TiN(111), with a full layer of NH in the places of the next N, Br atom (no bond to the surface; accepting 3 H bonds from N) of reacted HBr (split into Br (with no bond to the surface) and H (on N)), coverage 1.08 per nm² / RPBE ΔSCF on r2SCAN+rVV10 geometries (remark: its lab check passed, but had no case like this; an idealized termination; other products may be lower) / Br 3d5/2 core-level binding energy relative to E_F (calibrated against one experimental peak) 67.58 eV
clean Rh(111) surface, Br atom (bonded to Ti, and to Rh of the surface) of intact adsorbed TiBr4, θ = 1.01 nm⁻² / PBEsol ΔSCF on r2SCAN+rVV10 geometries (remark: its lab check passed, but had no case like this; partly dissociated, with a bond stretched by over 18%) / Br 3d5/2 core-level binding energy relative to E_F (calibrated against one experimental peak) 68.84 eV